{"compound": "triclinic TiSn2SiS6", "space_group": "P-1, No. 2", "system": "no spin", "method": "r2SCAN+rVV10", "density ρ [g cm⁻³]": 3.63, "energy of cohesion [eV per atom]": 4.38, "total DOS at the Fermi energy [per eV per atom]": 0.209}
{"compound": "orthorhombic Cs4NaPbNS3", "space_group": "Cmcm, No. 63", "method": "r²SCAN", "remark": "the magnetic order is undecided", "highest magnetic moment on any atom [μB]": 0.34, "μ_0M [T]": 0.00, "spin polarization ratio at the Fermi energy (absolute value) [%]": 0.00, "energy gain of the FM state over the most stable alternative spin configuration [meV per magnetic atom]": -3}